Calculated properties

BiSb3Se4Te2 [Pm], +3% (001) biaxial strain / MACE-MPA-0+D3(BJ) (machine-learned potential) / volume: 29.1 Å³/atom
Ti6BSi2 [P-62m], +0.8% (0001) biaxial strain / MACE-MPA-0 (machine-learned potential) / E_strained − E_unstrained: 1.483 meV atom⁻¹ / avg. in-plane stress (+ = tension): 2.006 GPa
Pt2PdNiSi4 [Pm], under 16 GPa / DFT-PBE / volume: 13.4 Å³/atom
ordered W0.625Mo0.375 [R32] / DFT-PBEsol (remark: doubtful) / density of states N(E) averaged over approximately E_F ± 0.2 eV: 0.469 states/eV per atom